Simulation summary

- Ni2AuInSb (P3m1), (11-20) surface, 8.5 Å film: rVV10 (remark: doubtful: it includes the strain energy of another functional's geometry) surface energy σ 0.97 J/m^2
- ScHfCu, (100) film, about 8 Å thick, with Ni for the outermost Cu: r2SCAN DOS within ~0.2 eV of E$_{F}$ 0.892 states/eV per atom, spin polarization near E$_{F}$ 3.08 %, largest atomic spin magnetic moment 0.407 μB
- BaCuSn (P-6m2), Ag substituting for Cu, 1 in 8: PBEsol lattice parameter along the a axis 4.479 Å, length of lattice vector c 5.055 Å, mean distance between the dopant and its 3 nearest neighbours 2.726 Å, lattice volume change on a per-atom basis 1.202 %
- ZnGePAs (Cc), substitutional sulfur on the phosphorus site (S$_\text{P}$), 1 in 8: r2SCAN (remark: doubtful) substitutional energy 0.44 eV
- GaIn$_{3}$ScN$_{5}$ (Imm2), (100) surface plane, 3.4 Å film: HISS (remark: doubtful: it includes the strain energy of another functional's geometry) surface energy σ 1.11 J/m^2
- Pb2HgO2Cl2 (C2/m), (110) surface, 3.7 Å film: r2SCAN E$_{vac}$ − E$_{CBM}$ 2.38 eV
- Pd$_{4}$Ru$_{4}$Sb$_{3}$As (P-43m): r2SCAN calculated density 9.856 g/cm³, mean NN distance 2.528 Å, lattice parameter along the a axis 5.981 Å, average distance d$_{avg}$ from Sb to the 8 nearest atoms 2.618 Å, average distance d$_{avg}$ from As to the 8 nearest atoms 2.509 Å
- HgAgSI (P2$_{1}$2$_{1}$2$_{1}$), substitutional tellurium on the iodine site (Te$_\text{I}$), 1 in 8: PBEsol substitutional energy 1.57 eV